formula	space group	method	result
MgAuGa	F4̄3m	r2SCAN	L* 93; CIELAB a* (+ red, − green) -6; b* 17; chroma in the CIE L*a*b* colour space 18
Tl₂Co₃AcF₁₂	R3̄	r2SCAN+U	zz component of the Ac electric-field-gradient tensor in its principal axis system 22.6 ×10²¹ V/m²; η of the EFG at Ac 0.00
Cu₂MoO₄	Fddd	r2SCAN	theoretical VBM–CBM gap 1.59 eV
Sc3Hf4Zr2	P-1	r2SCAN	average QTAIM atomic volume of Sc 14.2 Å³; average QTAIM atomic volume of Hf 28.9 Å³; average QTAIM atomic volume of Zr 24.5 Å³
KAgSeF₆	P312	r2SCAN	nearest-neighbour Se–F distance 1.95 Å; nearest-neighbour Ag–F distance 2.44 Å; nearest-neighbour K–F distance 2.68 Å
La₂YFeSn	P4/mmm	r2SCAN	B 56.7 GPa
La₂IrAgGa	P2₁/m	r2SCAN	average QTAIM atomic volume of La 24.2 Å³; average QTAIM atomic volume of Ir 26.8 Å³; average QTAIM atomic volume of Ag 29.3 Å³; average QTAIM atomic volume of Ga 19.6 Å³
Cm₂O₂S	P3̄m1	r2SCAN	valence-band hole effective mass within the ab plane 1.3 m₀; hole effective mass along [001] 4.6 m₀